DFT results

Within r2SCAN+rVV10, fluoborite (Mg3(BO3)F3) is found to have a formation energy of -3.4 eV per atom.
Mo2 Nb1 in I4/mmm (spin-orbit: if heavy) was studied in phonons alone in r2SCAN, at 300 K, where its phonon-limited electrical resistivity at room temperature (r2SCAN, including any spin-orbit correction) equals 4.50 uOhm cm and its 300 K mean free path of conduction electrons equals 20.5 nm.
Al3 B4 W4 in Immm was studied in r2SCAN+rVV10, where its formation energy equals -0.3 eV per atom.
Within HSE06, K3 O10 Sc1 Sr1 Ti3 in Pm is found to have a theoretical band-gap energy (incl. SOC) of 4.98 eV.
Within HSE06 with spin-orbit coupling where it matters, at 300 K, InAsSe3 in Pnma (carriers: electrons) is found to have a density of states effective mass for electrons mde with the HSE06 hybrid functional of 0.57 m_0.
Within r2SCAN+rVV10, Ba1 I2 O6 in P21 is found to have a magnetization M of 0.0 μB per atom.
Be1 C8 Li2 Si4 in Imm2 was studied in G₀W₀@r2SCAN, where its minimum over k of Ec(k) − Ev(k) in r2SCAN-based G0W0 equals 3.56 eV and its offset of the smallest direct gap above the band gap in G0W0 starting from r2SCAN equals 0.36 eV.
The (100) surface of As2 Mg3 in Fdd2 was studied in r2SCAN+rVV10, where its surface energy equals 0.8 J/m2.
Within r2SCAN+rVV10, Al2 Mg1 Te4 in Pmm2 is found to have a B0 of 32 GPa.
Ba1 Ga2 Ge15 In6 Sr3 in R3 was studied in r²SCAN, where its formation energy equals -0.3 eV per atom.
Within HSE06, Br6 O1 Ti2 in Pa-3 is found to have a magnetization M of 0.0 μB per atom.
Within r²SCAN, Ca1 Nd6 Sc7 Te14 in R-3 (remark: 4f moments left out) is found to have a magnetization M of 0.0 μB per atom.
Ba3CaMg5Bi6 in Cm was studied in r²SCAN, where its atomic volume equals 35 A^3/atom.
Within r²SCAN, Dy3 Ge2 Ni1 in Pnma is found to have a mass density of 8.67 g/cm^3, a ΔE vs. competing phases of -16 meV atom⁻¹ and a D(EF) of 0.41 per eV per atom.
Al1 In1 Se3 in Cmc21 was studied in rev-vdW-DF2, where its mass density equals 4.84 g/cm^3 and its ΔE vs. competing phases equals 13 meV atom⁻¹.
Cs2 Cu1 S1 Te3 V1 in P-1 was studied in r²SCAN, where its atomic volume equals 37 A^3/atom.
Fe1 N2 Pr1 in Cmcm was studied in r²SCAN, where its B0 equals 159 GPa.
Ga2 Ge2 O7 in C2/m was studied in a calculation of effective masses (r2SCAN on HSE06's structure, without spin-orbit coupling), where its electron density-of-states effective mass equals 0.29 m_0, its DOS effective mass md* for holes equals 4.82 m_0, its direction-averaged hole mass equals 2.58 m_0, its minimum interband spacing to the next-higher band over near-edge electron states equals 3.87 eV, its electron effective mass in the lightest direction equals 0.28 m_0 and its effective electron mass mn* in the direction of largest mass equals 0.30 m_0.
Within r²SCAN, Ir1 Si1 in P213 is found to have a formation energy of -0.6 eV per atom. Experimentally, Ir1 Si1 (Pnma) has a formation enthalpy of -134 kJ/mol (298 K).
Within HSE06, O5 V1 Y2 in Pnma is found to have a theoretical energy band gap of 3.4 eV.
Within r²SCAN, the (110) surface of Mg6Pd3Sn in Cmmm is found to have a surface energy of 0.9 J/m2.
Cu3 Zn1 in I4/mmm was studied in r²SCAN, where its magnetization M equals 0.0 μB per atom.
Hf1 N2 O3 Si2 in Cm was studied in r²SCAN, where its mass density equals 5.10 g/cm^3, its ΔE vs. competing phases equals 147 meV atom⁻¹ and its cohesive energy equals 6.65 eV per atom.
Within linear response in r2SCAN, Ag1 Be2 Cu3 in Imm2 (spin-orbit: if heavy) is found to have a λ of 0.35.
Within r²SCAN, Dy1 Hg2 in P6/mmm (remark: 4f moments left out; the magnetic order is undecided) is found to have a magnetization M of 0.1 μB per atom.
Be3 O7 Si2 in R32 was studied in r²SCAN, where its formation energy equals -2.9 eV per atom.
B2 Cr1 Ga1 O6 in R-3 (temperature: 300, grain: 20, mass of: Ga, mass: 27.0) was studied in Boltzmann equation in r2SCAN, with Ga's mass set to 27 (remark: without scattering by spins), where its orientation-averaged phonon thermal conductivity at room temperature from the Boltzmann transport equation using r²SCAN and a modified mass for one element equals 32.90 W/m·K, its phonon thermal conductivity κph in the highest-κ direction at room temperature, from the Boltzmann equation with r2SCAN and a modified mass for one element equals 34.32 W/m·K, its smallest principal component of the lattice thermal conductivity tensor at room temperature from the Boltzmann transport equation with r²SCAN and a modified mass for one element equals 30.04 W/m·K, its lattice thermal conductivity anisotropy κ_max/κ_min at room temperature with one element's mass changed (BTE, r2SCAN) equals 1.14, its mean phonon thermal conductivity of the isotopically pure crystal at room temperature from the Boltzmann transport equation in r2SCAN, with the mass of one element altered equals 33.52 W/m·K and its lattice thermal conductivity along the a axis at room temperature from the Boltzmann transport equation in r2SCAN with the atomic mass of one element changed equals 34.32 W/m·K.
Within r²SCAN, H6 Ho1 Mg1 Ru1 in F-43m is found to have an atomic volume of 9 A^3/atom.
Within r²SCAN, P1 Pt1 Sc1 in Pnma is found to have a formation energy of -1.4 eV per atom.
Al1 In1 Mg1 S4 in I-4 was studied in r2SCAN+rVV10, where its shear modulus of elasticity equals 19 GPa and its elastic modulus equals 49 GPa.
Within r2SCAN, quasi-harmonic to first order, B2 C16 Ca1 in Cm is found to have an average linear CTE at room temperature (r2SCAN) of 1.7 ppm/K, an average linear thermal expansion coefficient from 300 to 1000 K calculated with r2SCAN of 3.4 ppm/K, a thermodynamic Gruneisen parameter γth at room temperature from the r2SCAN meta-GGA of 0.12 and an isochoric temperature derivative of pressure at room temperature from r2SCAN of 0.16 MPa/K.
Cd1 Rb1 S3 Tl1 in Cc (temperature: 300) was studied in r2SCAN+rVV10, where its r2SCAN-BTE phonon thermal conductivity at room temperature, maximised over all directions equals 0.56 W/m·K, its lattice contribution to the thermal conductivity at room temperature (directional average, single isotope per element, r2SCAN + BTE) equals 0.47 W/m·K, its 4ph scattering rate Γ_4ph normalised by the total rate for heat-carrying modes at room temperature (BTE with r2SCAN force constants) equals 20.2 %, its cutoff MFP giving half of the total lattice thermal conductivity at room temperature by the BTE with the r2SCAN meta-GGA equals 21.7 nm, its r2SCAN phonon thermal conductivity in the a direction at room temperature from Boltzmann transport theory equals 0.54 W/m·K and its component of the lattice thermal conductivity tensor along b at room temperature (DFT-r2SCAN, BTE) equals 0.56 W/m·K.